Calculated properties

compound & symmetry & system & theory & remark & specific surface energy [J/m^2] \\
\hline
(0 1 1)-oriented LiNdGeO4 surface & Pbcn, orthorhombic & - & r²SCAN & - & 1.2 \\
(0 1 0)-oriented Ag2BiO3 surface & Pnn2, orthorhombic & - & r²SCAN & - & 0.8 \\
(1 1 2)-oriented MnFeCo2 surface & P4/mmm, tetragonal & - & r²SCAN & - & 2.7 \\
(1 0 1)-oriented beta-Gd2B4O9 surface & - & - & r²SCAN & - & 0.9 \\
(11-20)-oriented Zr5Sn3N surface & P63/mcm, hexagonal & - & r²SCAN & - & 1.5 \\
petedunnite (CaZnSi2O6) & - & (1 1 -1) slab & r²SCAN & - & 1.0 \\
(11-20)-oriented wurtzite gallium(III) nitride surface & P63mc, hexagonal & - & r²SCAN & - & 2.0 \\
(0 1 -1)-oriented BiAu3(NO2)4(NO3)16 surface & P-1, triclinic & - & r2SCAN+rVV10 & may be polar & 0.4 \\
Na2PdS2 & Cmc21 & (011) surface & r2SCAN+rVV10 & may be polar & 0.7 \\
Ca2AuN & Cmcm & (010) surface & r²SCAN & - & 0.6 \\
(1 1 1)-oriented Tl2MnCl4 surface & P21/m, monoclinic & - & r2SCAN+rVV10 & - & 0.2 \\
Sc2CSb & P63/mmc & (20-21) surface & r²SCAN & - & 1.2 \\